Calculated properties

formula	symmetry	method	dNN(Pd–Al) [angstrom]	dNN(Ca–Pd) [angstrom]
Ca3Pd4Al7	C2/m	DFT (r2SCAN)	2.52	2.95